Q: What does HSE06 give for Sr₃Ga₈SnSe₁₆O₄₈ (P1, triclinic)?
A: The theoretical band gap is 5.10 eV.

Task: estimate the HSE06 result for VPr₂SbO₈ (I4̄m2, tetragonal) (remark: 4f levels left out).
Answer: theoretical band gap 5.07 eV